crystal & symmetry & case & theory & lattice constant a [Å] & lattice constant b [Å] & lattice constant c [Å] & density [g/cm³] & mean distance to the nearest neighbour [Å] & shortest distance from S to its first shell of neighbours [Å] \\
\hline
HfS₄Sn & Cmmm & -0.8% biaxial strain in the (001) plane & DFT (r2SCAN) & 8.429 & 8.553 & 3.763 & 5.209 & 2.506 & 2.502 \\